r2SCAN predicts that barium cobalt germanide (BaCo2Ge2) (I4/mmm, No. 139) has a K0 of 58 GPa.
r2SCAN predicts that gold gallium germanide (Au4Ga2Ge7) (Amm2, No. 38) has a K0 of 80 GPa.
r2SCAN predicts that KBa2Mo2ReO12 (C2/c, No. 15) has a K0 of 47 GPa.
r2SCAN predicts that barium copper nitride (BaCuN) (C2/c, No. 15) has a K0 of 58 GPa.
r2SCAN predicts that bismuth scandium oxide (BiScO4) (Cmmm, No. 65) has a K0 of 166 GPa.
r2SCAN+rVV10 predicts that cesium scandium antimonide (Cs6ScSb3) (P21/m, No. 11) has a K0 of 14 GPa.
In the lab, TaC (rock salt, Fm-3m) shows a bulk modulus of 283 GPa (single crystal, from measured single-crystal elastic constants). PBEsol predicts that tantalum carbide (TaC) (P63/mmc, No. 194) has a K0 of 315 GPa.
r2SCAN predicts that ordered Hg0.5Cd0.25Zn0.25S (P-4, No. 81) has a K0 of 62 GPa.
r2SCAN predicts that Cu4Te2BrCl (I-42m) has a K0 of 49 GPa.
r2SCAN gives Bi3CrGeVO12 (P21/m, No. 11) a K0 of 38 GPa.
r2SCAN+rVV10 predicts that lead hafnium oxide (Pb2HfO6) (Pbcn, No. 60) has a K0 of 146 GPa.
r2SCAN+rVV10 gives MgNi8Zn11Ge4 (P1) a K0 of 138 GPa.
r2SCAN+U predicts that monoclinic manganese metavanadate has a K0 of 81 GPa.
r2SCAN gives niobium nitride (Nb12N13) (P63/m, No. 176) a K0 of 303 GPa.
r2SCAN predicts that scandium hafnium nitride (ScHf2N2) (Immm, No. 71) has a K0 of 178 GPa.
r2SCAN gives chromium vanadium oxide (Cr2VO5) (Cmcm, No. 63) a K0 of 198 GPa.
r2SCAN gives yttrium hafnium boride (YHf2B6) (P6/mmm, No. 191) a K0 of 224 GPa.
r2SCAN+rVV10 gives Mg3GeS4 (Cmmm, No. 65) a K0 of 78 GPa.
r2SCAN gives CaNi2Ga intermetallic (Pmma, No. 51) a K0 of 73 GPa.
r2SCAN predicts that Hf2Zr2NbC4N (R-3m) has a K0 of 259 GPa.
r2SCAN gives Mn3Fe3As2P (P-62m, No. 189) a K0 of 158 GPa.
r2SCAN predicts that La4AlTe3 (I4/mmm) has a K0 of 53 GPa.
r2SCAN+rVV10 gives TaMoTeF15 (P-3, No. 147) a K0 of 13 GPa.
r2SCAN gives SnAs2O7 (C2) a K0 of 93 GPa.
r2SCAN predicts that Re3TcGa2Al2Si4 (P4mm, No. 99) has a K0 of 218 GPa.
r2SCAN+rVV10 predicts that CaU2O2Cl10 (P-1, No. 2) has a K0 of 13 GPa.
In experiments on Zr3N4 (cubic, I-43d), the bulk modulus is 224 GPa. PBEsol predicts that zirconium(IV) nitride (Zr3N4) (R3m, No. 160) has a K0 of 213 GPa.
r2SCAN+rVV10 predicts that Ba3SiO (R-3c, No. 167) has a K0 of 44 GPa.
r2SCAN predicts that SrLaZnSbO6 (Pc, No. 7) has a K0 of 147 GPa.
r2SCAN predicts that neodymium titanium oxide (Nd2Ti3O9) (Cm, No. 8) has a K0 of 185 GPa.
r2SCAN+rVV10 predicts that lanthanum iridium silicide (La2IrSi3) (Fddd, No. 70) has a K0 of 106 GPa.
r2SCAN predicts that V5Ni6Sn6 intermetallic (Cm, No. 8) has a K0 of 115 GPa.